compound & case & theory & remark & infrared intensity gained (per cell, as that of one line of the same height) [km/mol] \\
\hline
α-cristobalite SiO2(101) with 4.9 single silanols per nm² & gain peak (mostly the O-H stretch of OH bonded to Hf; the highest in wavenumber of 3 such) in the infrared difference spectrum (after less before, reacting groups only, field normal to the surface, 20 cm-1 line width) of the step O-Hf(C5H5)(OH)2* + H2O → O-Hf(OH)3* + CpH (earlier: HfCp(NMe2)3 binds at O-H and loses NMe2 as HNMe2, then H2O replaces the grafted group's NMe2 with OH, releasing HNMe2 (twice)), 1.6 nm² cell & r2SCAN+rVV10 & not checked against measurements; the product may have lower forms & 46 \\